compound	symmetry	system	functional	remark	result
NbPt2S3Se3	P3m1, #156	-	rVV10	without LO-TO splitting	highest Γ-point phonon frequency 314 cm-1
SrZrO2Se	P4mm	-	DFT-PBEsol	-	E_form -2.8 eV/atom
cubic double perovskite Sr2AlNbO6	-	biaxially strained by +2% in the (001) plane	DFT-PBEsol	-	wavenumber of the lowest-lying optical phonon at the Brillouin zone centre (negative if imaginary) -48.84 cm-1
Ag2PtPd	P4/mmm, #123	-	HSEsol	-	near-Fermi-level density of states (DOS, window half-width ≈ 0.2 eV) 0.274 states/eV per atom; Fermi velocity averaged over the Fermi surface 11.80 10⁵ m/s
La2AgP2O	C2/m	-	DFT-PBEsol	-	incompressibility 88 GPa
SrCu2O3	Pmmn	-1% uniaxial strain along [001]	optB86b-vdW	-	near-Fermi-level density of states (DOS, window half-width ≈ 0.4 eV) 0.302 states/eV per atom
CsBrF2	Pnnm	at 6 GPa	PBEsol+D3	-	computed energy gap 2.8 eV
Y2LuAlS6	R3, #146	-	DFT-r2SCAN	-	atomic volume 23 Å³/atom
Ge2MoSiO6	R3, #146	-	r²SCAN+rVV10	-	net magnetization 0.2 μB per atom
La2AsTe	R-3m	-1% biaxial strain in the (11-20) plane	DFT-PBEsol	-	atomic volume 30 Å³/atom
BaSrInAsO6	F-43m, #216	-	DD-PBE0	-	computed minimum direct energy gap 2.493 eV
SnCd4Se5	I-4, #82	biaxially strained by +2% in the (001) plane	SG4	-	atomic volume 30 Å³/atom
CaGeO3 perovskite	Pnma, #62	biaxially strained by -2.25% in the (100) plane	r²SCAN+D3(BJ)	-	strain energy Es 13.96 meV/atom; average in-plane stress (σxx + σyy)/2 (tensile > 0) -9.973 GPa
Ba2AgO3	Immm, #71	-	DFT-HSE06	-	wavenumber of the lowest-lying optical phonon at the Brillouin zone centre (negative if imaginary) 81.36 cm-1
TaTi2C3	P4/nmm, #129	-	PET-OMat-S (machine-learned potential)	-	E_form -0.8 eV/atom
Sr2Pb	Fm-3m	-	DFT-r2SCAN	-	C44 13.85 GPa; Poisson's ratio (Voigt–Reuss–Hill average) 0.229; vL (polycrystal) 3.128 km/s; vt (polycrystal) 1.854 km/s; ΘD (elastic) 173.6 K